Calculated properties

| formula | space group | system | functional | remark | result |
|---|---|---|---|---|---|
| rock-salt polymorph of MgO | - | (001) film at -1% biaxial strain, space group I4/mmm, pseudocubic axes a ≤ b | PBEsol | the same calculation in PBEsol on the r2SCAN+rVV10 structure missed its lab check | ε∞ along a 3.14; ε^∞_bb 3.14; high-frequency dielectric constant along c 3.18 |
| adsorbed CH2C(CH2)NC on the Ni-terminated (100) surface of δ-Ni2Si (axis convention b < a < c) | - | - | rev-vdW-DF2 | - | minimum adsorbate–surface C–Ni distance 1.78 angstrom; maximum C–N bond distance in the adsorbate 1.41 angstrom; longest carbon-carbon bond length in the adsorbate 1.46 angstrom; maximum C–H bond distance in the adsorbate 1.10 angstrom |
| amorphous Hf0.5Zr0.5O2 on amorphous SiO2 | - | O atom (bonded to 3 Zr at 2.03 to 2.12 Å; 5.6 Å into the amorphous Hf0.5Zr0.5O2 from the interface) in a stack | r²SCAN ΔSCF on HSE06 geometries | atoms' shifts narrowly missed their lab check; one small model of the interface | oxygen 1s binding energy minus its average over the interior of the amorphous Hf0.5Zr0.5O2 layer -0.39 eV |
| clean (001) surface of C54-type TiSi2 | - | tetrakis(dimethylamido)hafnium adsorbed on a full inhibitor layer of trimethoxy(propyl)silane (bound by Si(nPr)(OMe)3 → SiC5H13O2* + CH3O*; 1.3 per nm²), less one molecule per cell,, 1.57 nm² cell | transition-state theory on r²SCAN+rVV10 | not checked against measurements; the slab has a lower form; with estimated vibrations | Arrhenius parameter Ea of molecular desorption at 250 °C 3.40 eV; log10 A (s⁻¹), molecular desorption, 250 °C 24.1; log10[k_des,mol (s⁻¹)] at 150 °C -16.4; log10[k_des,mol (s⁻¹)] at 250 °C -8.6; log10[k_des,mol (s⁻¹)] at 350 °C -3.4 |
| α-quartz SiO2 | - | interstitial N, charge -2, spin 1/2, about C1 symmetry, nucleus: Si with 4 O at 1.68 to 1.74 Å and 1 N at 1.76 Å, 1.76 Å from the atom with the most spin | DD-PBE0 on HSE06 geometries | this charge is never the stable one; the isotropic part lacks core polarization | A_iso(²⁹Si) 40.7 MHz; b(²⁹Si) (A∥ = a + 2b) -3.51 MHz |
| dipolar dissociation (DD) channel e⁻ + AlBr2I → I⁻ + [AlBr2]⁺ + e⁻ (gas phase) | - | - | B2GP-PLYP-D3(BJ)//ωB97X-D3(BJ) | not checked against measurements | 0 K thermochemical threshold energy 7.99 eV |
| InGaZnO4:Ti (R3m, 11.1% substitution on the In site, [Ti] = 1.4×10²¹ cm⁻³) | - | crystal with Ga and Zn in separate layers, periodic array of neutral dopants, at the undoped r2SCAN lattice, no spin-orbit coupling | TASK on r²SCAN geometries | not checked against measurements; dopant states pin the Fermi level, so the carrier count is an estimate | mean energy of the lowest majority-spin Ti d level in the conduction band (above the valence band edge) 3.29 eV; bottom of the lowest majority-spin Ti d level in the conduction band (above the valence band edge) 3.20 eV; top of the lowest majority-spin Ti d level in the conduction band (above the valence band edge) 3.31 eV; occupation of the lowest majority-spin Ti d state in the CB 92 %; share on Ti of the lowest majority-spin Ti d level in the conduction band 85 % |
| HfO2 in space group Pca2₁ (No. 29) | - | clamped to the polar phase's (001) plane at +2% biaxial strain, in its own lowest orientation | r²SCAN+rVV10 | - | effective coordination number of hafnium 6.7; mean bond length at Hf sites 2.140 angstrom; effective coordination number of oxygen 3.4; mean bond length at O sites 2.140 angstrom |
| aq. H2O2 oxidation of GeF3-SnH3 (Ge-Sn bond, GeSn cluster model) | - | 3 further explicit waters, etchant at 1 mol/L, multistep oxidation | r²SCAN-D4/SMD//B3LYP-D4 | this method missed its lab check; the change with temperature is unreliable | common logarithm of the transition-state theory (TST) rate per bond per second in 1 molar etchant at 80 °C 0.7 |
| SiN* + * → N* + Si* on Si-terminated tetragonal MoSi2(112), with * a surface site | - | - | harmonic transition-state theory on rev-vdW-DF2 | this method missed its lab check on barriers; the surface itself rearranges; the saddle has no imaginary mode on a rigid slab | decadic logarithm of the forward rate coefficient in s⁻¹ at 200 °C 7.0; decadic logarithm of the forward rate coefficient in s⁻¹ at 300 °C 8.1; decadic logarithm of the forward rate coefficient in s⁻¹ at 400 °C 8.8; log10 of the reverse reaction rate per site in s⁻¹ at unit coverages and 300 °C 8.3 |
| diamond cubic Si | Fd-3m | Te on Si's site, net spin 1 μB at charge +1 and 0 μB at charge 0 | r2SCAN | such values missed their lab check | emission FWHM at 0 K for electron capture in charge state +1 0.05 eV; emission FWHM at 0 K for hole capture in charge state 0 0.05 eV |
| gaseous Sn(nBu)Cl3 | - | name: butyltrichlorotin | ωB97M-V//ωB97X-D3(BJ) | - | C 2p AO contribution to the ionized MO (vertical ionization) 40 %; Cl 3p AO contribution to the ionized MO (vertical ionization) 38 %; H 1s AO contribution to the ionized MO (vertical ionization) 10 %; Sn 5p AO contribution to the ionized MO (vertical ionization) 5 %; RMS radius of the orbital vacated by vertical ionization 2.4 angstrom |
| CH3C(O)CHC(CH2)O adsorbed on Ru(0001) | - | - | r²SCAN+rVV10//rev-vdW-DF2 | the same calculation in rev-vdW-DF2 missed its lab check | E_f [CH4(g)/H2O(g)/H2(g) reference] 3.92 eV |
| tetragonal (P42/nmc) HfO2 with N on 1.56% of the anion sites and F on 1.56% of the anion sites | - | stress-free, Hf32O62NF cell | LDA | the same calculation in r2SCAN+rVV10 missed its lab check; linear only in small fields; functionals disagree widely | mean strain-clamped static permittivity, electronic plus ionic 59.4; smallest eigenvalue of the static εr tensor at zero strain change 18.6; intermediate principal component of the static permittivity tensor (clamped) 75.8; largest principal static dielectric constant at fixed strain 83.7 |
| dissociation of adsorbed NH2N into adsorbed NHN and H on the Hf/N-terminated HfN(100) surface | - | - | RPBE//rev-vdW-DF2 | not checked against measurements; the program warned about an electronic state | ΔE_rxn (species adsorbed separately) -0.67 eV |
| (100)-oriented Si0.5Ge0.5 (2×1 surface reconstruction, termination of 1 Cl/dimer atom) | - | recoil ejection of SiCl from the surface, kick along the outward normal to the group SiCl as a whole, which has 1 Si-Si and 2 Si-Ge bonds to the surface and whose Si lies 2.05 Å below the highest atom, 1.22 nm² cell at 0 K, one trajectory after a recoil of 7.958 eV | r²SCAN molecular dynamics | - | surface-normal KE of SiCl at 125.78 fs 1.01 eV; surface-normal KE of SiCl at 156.07 fs 0.78 eV; surface-normal KE of SiCl at 190.86 fs 0.64 eV |